First-principles data

## orthorhombic calcium titanium oxide
hybrid DFT (HSE06) results
calculated bandgap: 3.9 eV
lab value: band gap 3.6 eV (approximate)

## orthorhombic La₂Ni₂Zn (space group Immm)
DFT (r2SCAN) results
calculated bandgap: 0.0 eV

## monoclinic Sr₂Sc₂O₅ (space group C2/m)
DD-r2SCANH with spin-orbit coupling results
calculated bandgap: 6.5 eV

## NaCuIn2S4 (space group I-4)
hybrid DFT (HSE06) results
calculated bandgap: 1.8 eV

## monoclinic aluminium tantalate (AlTaO₄) (space group C2/m)
hybrid DFT (HSE06) results
calculated bandgap: 5.8 eV

## sinhalite (MgAlBO₄)
GW (G0W0 from r2SCAN) results
calculated bandgap: 10.1 eV

## Ba8NiNb7O28 (space group Cm)
DFT (r2SCAN) results
calculated bandgap: 1.1 eV

## Ag2ZnSiO4 (space group Pc)
DD-r2SCANH with spin-orbit coupling results
calculated bandgap: 3.2 eV

## triclinic In₈Mo₁₂O₄₇(CO) (space group P1), non-spin-polarized
DFT (r2SCAN) results
calculated bandgap: 2.7 eV

## tetragonal ordered Ta₂Te₀.₅Se₀.₅ (space group P4mm)
r2SCAN+D4 results
calculated bandgap: 0.0 eV

## tetragonal Mo₂MnB₂ (space group P4/mbm)
DFT (r2SCAN) results
calculated bandgap: 0.0 eV

## rhombohedral Hf₄C₃N (space group R-3m)
DFT (r2SCAN) results
calculated bandgap: 0.0 eV

## OsIn31P32 (space group P-43m)
r2SCANh results
calculated bandgap: 0.0 eV

## tetragonal Y₄As₃S (space group I4/mmm)
DFT (r2SCAN) results
calculated bandgap: 0.0 eV

## rhombohedral KScTe₂ (space group R-3m)
hybrid DFT (HSE06) results
calculated bandgap: 1.6 eV

## wolframite-type scandium orthotantalate (space group P2/c), start: r²SCAN
GW (G0W0 from r2SCAN) results
calculated bandgap: 6.3 eV

## monoclinic Li₅TaO₅ (space group C2/m)
hybrid DFT (HSE06) results
calculated bandgap: 5.4 eV

## rhombohedral Al₂GeTe (space group R-3m)
r2SCAN+rVV10 results
calculated bandgap: 0.4 eV

## ZrSe2S (space group P21/m)
hybrid DFT (HSE06) results
calculated bandgap: 1.0 eV

## rhombohedral YFe(BO₃)₂ (space group R-3)
hybrid DFT (HSE06) results
calculated bandgap: 4.0 eV

## CaZrSi2O7 (space group C2)
hybrid DFT (HSE06) results
calculated bandgap: 6.6 eV

## Cd2ZnSe2S (space group Cmc21)
r2SCAN+rVV10 results
calculated bandgap: 1.5 eV

## triclinic Ba₃Sb₂S₇ (space group P1)
hybrid DFT (HSE06) results
calculated bandgap: 2.4 eV

## CeNb2N4 (space group Cmcm)
DFT (r2SCAN) results
calculated bandgap: 0.0 eV